| crystal | space group | theory | result |
|---|---|---|---|
| BiCu3Se4 | I-42m | DFT (r2SCAN) | stiffness coefficient c11 80.5 GPa; stiffness coefficient c12 56.2 GPa; stiffness coefficient c13 55.7 GPa; stiffness coefficient c33 78.2 GPa; stiffness coefficient c44 22.1 GPa; stiffness coefficient c66 19.9 GPa |
| GdCoH6 (gadolinium cobalt hydride) | R-3m, No. 166 | DFT (r2SCAN) | stiffness coefficient c11 183 GPa; stiffness coefficient c12 46.2 GPa; stiffness coefficient c13 41.0 GPa; stiffness coefficient c33 143 GPa; stiffness coefficient c44 44.2 GPa; stiffness coefficient c14 -1.7 GPa |
| ZnC6H2O4N2·2H2O | P-1, No. 2 | r2SCAN+rVV10 | stiffness coefficient c24 3.2 GPa; stiffness coefficient c25 -9.8 GPa; stiffness coefficient c26 -9.8 GPa; stiffness coefficient c34 -10.6 GPa; stiffness coefficient c35 -33.2 GPa; stiffness coefficient c36 -7.7 GPa |
| δ-PbCsI3 | - | r2SCAN+rVV10 | stiffness coefficient c11 21.2 GPa; stiffness coefficient c12 13.9 GPa; stiffness coefficient c13 10.9 GPa; stiffness coefficient c22 25.1 GPa; stiffness coefficient c23 10.9 GPa; stiffness coefficient c33 26.2 GPa |
| Ba2Ag2SeS2 | C2/m | r2SCAN+rVV10 | stiffness coefficient c46 0.2 GPa |
| Mn2ZrGe4O12 | P4/nbm | r2SCAN+U | stiffness coefficient c11 219 GPa; stiffness coefficient c12 114 GPa; stiffness coefficient c13 96.4 GPa; stiffness coefficient c33 228 GPa; stiffness coefficient c44 66.3 GPa; stiffness coefficient c66 70.9 GPa |
| Sr3Ru2O9 (strontium ruthenium oxide) | P-1, No. 2 | DFT (r2SCAN) | stiffness coefficient c24 -12.8 GPa; stiffness coefficient c25 -1.2 GPa; stiffness coefficient c26 -15.3 GPa; stiffness coefficient c34 -17.7 GPa; stiffness coefficient c35 0.6 GPa; stiffness coefficient c36 -2.4 GPa |
| intermetallic LaZn2GaAl | Imm2, No. 44 | DFT (r2SCAN) | stiffness coefficient c11 146 GPa; stiffness coefficient c12 31.5 GPa; stiffness coefficient c13 64.5 GPa; stiffness coefficient c22 145 GPa; stiffness coefficient c23 58.1 GPa; stiffness coefficient c33 123 GPa |
| Y3Ag4ScS8 (yttrium silver scandium sulfide) | R-3m, No. 166 | r2SCAN+rVV10 | stiffness coefficient c11 140 GPa; stiffness coefficient c12 57.5 GPa; stiffness coefficient c13 54.9 GPa; stiffness coefficient c33 88.3 GPa; stiffness coefficient c44 6.6 GPa; stiffness coefficient c14 0.4 GPa |
| ordered Sn0.75Ge0.25Se | Pm, No. 6 | r2SCAN+rVV10 | stiffness coefficient c44 18.4 GPa; stiffness coefficient c55 21.2 GPa; stiffness coefficient c66 35.9 GPa; stiffness coefficient c15 -0.5 GPa; stiffness coefficient c25 1.1 GPa; stiffness coefficient c35 1.4 GPa |
| C5H11IN2OS | P-1, No. 2 | r2SCAN+rVV10 | stiffness coefficient c44 6.2 GPa; stiffness coefficient c55 7.8 GPa; stiffness coefficient c66 7.4 GPa; stiffness coefficient c14 0.6 GPa; stiffness coefficient c15 -4.6 GPa; stiffness coefficient c16 4.0 GPa |
| intermetallic Ta3Al | Pm-3n, No. 223 | DFT (r2SCAN) | stiffness coefficient c11 328 GPa; stiffness coefficient c12 115 GPa; stiffness coefficient c44 15.8 GPa |